Within HSEsol, a (100)-oriented film of InBaP (≈8-Å-thick layer, indices in the ordered crystal's lattice basis) is found to have a calculated Eg of 0.00 eV.
Cl incorporated on the O sublattice (ClO) (next to 6 Cd) in HgCd₄O₅ (C2/m, no. 12) (1 out of 15) was studied in GGA-PBEsol, where its density of states N(E) averaged over approximately EF ± 0.4 eV equals 0.045 states/eV per atom.
LiAgAl2Sn2Se8 (Imm2) was studied in SevenNet-0 (machine-learned potential), where its B0 equals 50 GPa.
TaNb3Co8 (P3m1) was studied in PBEsol+DMFT, where its largest paramagnetic-state d-shell local moment at long times equals 0.391 μB and its max. instantaneous d moment equals 1.766 μB.
Sn incorporated on the Te sublattice (SnTe) in wurtzite cadmium(II) telluride (1 out of 18) was studied in PET-OMat-S+D3(BJ) (machine-learned potential), where its substitution energy equals 2.40 eV.
Within r2SCAN+D3(BJ), the neutral C interstitial (Cᵢ) in SnTi₄Te₈ (R3̄m, no. 166) (26 atoms per supercell, pure elements as reference) (remark: doubtful: it includes the strain energy of another functional's geometry) is found to have an E_form of 1.00 eV.
The (100) facet of PdHf₂Ge₂ (P4/mbm, no. 127) (6.5 Å thick film) was studied in r²SCAN, where its density of states N(E) averaged over approximately EF ± 0.2 eV equals 0.386 states/eV per atom.
Within r²SCAN, GaAl₂Zn₃Au₃Ti₃ (P1̄, no. 2) is found to have a B0 of 134 GPa.
Within GGA-PBEsol, the (110) facet of bismuth orthoniobate (Cmc2₁, no. 36) (7.6 Å thick film) is found to have a valence band maximum below the vacuum level of 6.71 eV.
Within r2SCAN+D4, the (112̄0) facet of GaRbSbH (P3m1, no. 156) (10.9 Å thick film) is found to have a conduction band minimum below the vacuum level of 2.39 eV.
The (110) facet of Hf₃P (I4̄, no. 82) (15.0 Å thick film) was studied in HSE, where its electron work function equals 3.31 eV.
Within HSE, a two-dimensional (2D) nanosheet of TiZrHf₃Se₉Cl (far configuration) (remark: doubtful: it includes the strain energy of another functional's geometry) is found to have a defect–defect interaction energy (negative if attractive) of 0.101 eV.
Within GGA-PBEsol, NbZr₃HfN₅ (I4mm, no. 107) is found to have a formation energy of -1.77 eV per atom.
Within GAM, the (010) surface of Ga2Ti2O7 (P21/c) (9.8 Å film) is found to have a conduction band minimum below the vacuum level of 4.66 eV.
Co incorporated on the Ti sublattice (CoTi) in titanium(IV) oxide-II (Pbcn, no. 60) (25% Co doping) was studied in r²SCAN, where its lattice parameter along the a axis equals 4.455 Å, its lattice constant b equals 5.402 Å, its cell parameter along the c axis equals 4.886 Å, its avg. dopant–NN distance (6 neighbors) equals 1.875 Å and its change in average atomic volume equals -4.155 %.
Measurements on undoped SiC (4H, P63mc) find a band gap of 3.27 eV (298 K). As incorporated on the C sublattice (AsC) (site 2 of 2) in 4H-carborundum (P6₃mc, no. 186) (1 out of 36) was studied in HSE, where its calculated widest band gap in the vicinity of the Fermi level equals 2.851 eV and its calculated HOMO-LUMO energy gap ΔEHL equals 0.000 eV.
Within HSE, the (100) facet of InPt₄ (I4/m, no. 87) (6.3 Å thick film) is found to have a calculated Eg of 0.00 eV.
The (110) facet of CoFe₄Zr₅ (P4/mmm, no. 123) (4.4 Å thick film) was studied in r2SCAN+rVV10 (remark: doubtful: it includes the strain energy of another functional's geometry), where its E_surf equals 1.94 J/m2.
Within r²SCAN, Ag₄Sr₄TeS₃Br₄ (I4mm, no. 107) (remark: doubtful: the cell and its end members may not have kept one structure) is found to have a ΔE_mix vs. P4/nmm SrAgTeBr and P4/nmm SrAgSBr of 14.64 meV atom⁻¹.
CoV₁₀ (C2/m, no. 12) was studied in MEAM (force field), where its Hill-averaged shear modulus GH equals 53.12 GPa, its polycrystalline Young's modulus (Hill) equals 143.4 GPa, its Poisson's ratio νH in the Hill approximation equals 0.349, its longitudinal acoustic velocity (polycrystalline average) equals 5.996 km/s, its S-wave velocity of the polycrystalline material equals 2.885 km/s and its ΘD (elastic) equals 406.1 K.
Within r²SCAN, Mg substituting for Ag (site 1 of 2) in Ag2ZnSiS4 (Pc) (1 in 8) is found to have a lattice parameter along the a axis of 6.433 Å, a lattice constant b of 6.583 Å, a cell parameter along the c axis of 10.20 Å, an avg. dopant–NN distance (4 neighbors) of 2.495 Å and a change in average atomic volume of 1.032 %.
Within PET-OMat-S (machine-learned potential), the neutral B interstitial (Bᵢ) in AlCo₂Zr₂ (Immm, no. 71) (30 atoms per supercell, pure elements as reference) is found to have an E_form of 0.01 eV.
Nb₂TiPtS₈ (P3m1, no. 156) was studied in vdW-DF, where its density of states N(E) averaged over approximately EF ± 0.4 eV equals 0.377 states/eV per atom.
Within GGA-PBEsol, a (101̄0)-oriented film of InLaSr (thickness: approx. 10 Å) is found to have a lattice parameter along the a axis of 5.622 Å, a lattice constant b of 7.221 Å, a mean nearest-neighbour distance of 3.273 Å and a distance between the outermost atomic planes of 8.143 Å.
Co incorporated on the Mn sublattice (CoMn) in Pd₅MnS (P4/mmm, no. 123) (1 out of 4) was studied in r²SCAN, where its density of states N(E) averaged over approximately EF ± 0.4 eV equals 0.409 states/eV per atom, its spin polarization near EF equals 4.33 %, its net spin magnetization integrated over the cell equals 18.09 μB and its maximum local spin moment equals 4.411 μB.
N substituting for O (site 2 of 8) in Hf3ZrO8 (Pm) (1 in 16) was studied in r²SCAN, where its lattice parameter along the a axis equals 5.587 Å, its lattice constant b equals 3.301 Å, its cell parameter along the c axis equals 6.514 Å, its avg. dopant–NN distance (3 neighbors) equals 2.325 Å and its change in average atomic volume equals 0.541 %.
Within AM05, In₂Pd₇Ba₃ (C2/m, no. 12) is found to have a density of states N(E) averaged over approximately EF ± 0.4 eV of 0.434 states/eV per atom.
Bi incorporated on the Sb sublattice (BiSb) (site 2 of 2) in AuSb₄Te₇ (P3̄m1, no. 164) (1 out of 12) was studied in rVV10, where its substitution energy equals -0.24 eV.
Within r2SCAN+D3(BJ), Ga incorporated on the Hg sublattice (GaHg) in SnHgNa₂Se₄ (I4̄, no. 82) (1 out of 4) (remark: doubtful: it includes the strain energy of another functional's geometry) is found to have a substitution energy of -0.38 eV.
The (010) facet of Ga₄Ir₂Sr₃ (C2/m, no. 12) (4.5 Å thick film) was studied in GGA-PBEsol, where its E_surf equals 0.85 J/m2.
Within r2SCAN+D3(BJ)-ATM, Sn incorporated on the Bi sublattice (SnBi) in Bi₂Ba₂O₂Se₃ (C2/m, no. 12) (1 out of 6) (remark: doubtful: it includes the strain energy of another functional's geometry) is found to have a substitution energy of 0.35 eV.
The (010) facet of vanadium(IV) oxide (P1̄, no. 2) (5.0 Å thick film) was studied in HSE, where its valence band maximum below the vacuum level equals 6.43 eV.